Calculated properties

We ran r2SCAN on HSE06 geometries on B on C's site next to Cl on C's site in 4H-SiC [P63mc] (4H polytype, charge +1, spin 1/2, on the hexagonal site of C and the quasi-cubic site of C, about Cs symmetry, nucleus: Si with 4 C at 1.88 to 1.91 Å and 1 Si at 2.61 Å, 2.61 Å from the atom with the most spin) (remark: rough, as it's sensitive to the k-mesh; the isotropic part lacks core polarization) and found that its isotropic ²⁹Si hyperfine coupling a is -11.2 MHz and its axial ²⁹Si hyperfine coupling b (A∥ = a + 2b) is -0.98 MHz.
We ran hybrid DFT (HSE06) on interstitial Mg (Mg(i)) in diamond cubic Si (charge +1, spin 1/2, about Td symmetry, nucleus: Si with 4 Si at 2.36 to 2.43 Å and 1 Mg at 2.78 Å, 2.78 Å from the atom with the most spin, mean of 6 alike) (remark: probably depends on the cell's size; sensitive to the k-mesh; rough, as it's sensitive to the k-mesh; the isotropic part lacks core polarization) and found that its isotropic ²⁹Si hyperfine coupling a is -14.8 MHz and its axial ²⁹Si hyperfine coupling b (A∥ = a + 2b) is 0.26 MHz.